Calculations on the reaction O-Mn(iPr-amd)* + NH3 → O-Mn(NH2)* + HiPr-amd (co-reactant's ligand exchange; following O-H* + Mn(iPr-amd)2 → O-Mn(iPr-amd)* + HiPr-amd; the grafted Mn is bonded to one O and one OH of the surface; iPr-amd = N,N'-diisopropylacetamidinato) on α-cristobalite SiO2(101) with 4.9 single silanols per nm² (1.63 nm² cell) with r2SCAN+rVV10 (remark: not checked against measurements; includes a rearrangement after desorption; other bonds change too) yield a desorption energy of the gaseous product of -0.04 eV.